When a Pb₂Pd(111) slab (Fm3̄m) is calculated with r²SCAN+rVV10, the surface energy is 0.65 J m⁻².
When Pt2In2Pb (P63/mmc) is calculated with r2SCAN meta-GGA, the formation energy from the elements is -0.48 eV/atom.
We ran VASP (PBEsol) on c-BN with 10^19.2 cm⁻³ of Be incorporated during growth (1400 °C, anion share 1, 10^−3.5 bar hydrogen) and a subsequent anneal at 575 °C (remark: hydrogen from H2 or its compound with the anion, whichever gives it the lower chemical potential; in holes, at the solubility limit) and found that its log₁₀(doping limit/cm⁻³) is 18.89.
We ran VASP (PBEsol) on B-doped diamond (C) grown at 1500 °C with a dopant concentration of 10^20.4 cm⁻³ (remark: an upper limit) and found that its log10 of the compensating charge concentration in cm⁻³ is 12.
When Pd₂Se₃Tl (P3̄m1) is calculated with r²SCAN+rVV10, the calculated bandgap energy is 0.00 eV.
When CdLaNi₄ (F4̄3m) is calculated with r2SCAN meta-GGA, the density is 8.93 g/cm^3, the energy above the convex hull of competing phases is 32 meV/atom, the cohesive energy is 4.15 eV/atom and the DOS at EF is 0.46 per eV per atom.
When Si: silicon with 2 Si added, in charge state +2, structure 534862 is calculated with r2SCAN meta-GGA, the energy change from the start is -0.88 eV.
When LaMgAlS4 (Ama2) is calculated with r²SCAN+U, scaled to measurement, the Eem(Mn²⁺) from r²SCAN+U is 1.80 eV.